{"formula": "4H-SiC", "sg": "P63mc", "case": "Cl on C's site next to Ga on Si's site, 4H polytype, charge +1, spin 1/2, on the hexagonal site of C and the hexagonal site of Si, about Cs symmetry, nucleus: Si with 4 C at 1.89 to 1.91 Å and 1 Si at 2.63 Å, 2.63 Å from the atom with the most spin", "xc": "HSE", "remark": "the isotropic part lacks core polarization", "²⁹Si isotropic hyperfine coupling constant [MHz]": 4.52, "²⁹Si anisotropic hyperfine parameter b (with A∥ = a + 2b) [MHz]": -1.29}
{"formula": "elemental silicon", "case": "substitutional In atom paired with a substitutional Au atom, charge +1, spin 1/2, about Cs symmetry, nucleus: Si with 4 Si at 2.35 to 2.36 Å, 3.76 Å from the atom with the most spin", "xc": "DD-PBE0 on HSE06 geometries", "remark": "the isotropic part lacks core polarization", "²⁹Si isotropic hyperfine coupling constant [MHz]": -8.49, "²⁹Si anisotropic hyperfine parameter b (with A∥ = a + 2b) [MHz]": -3.02}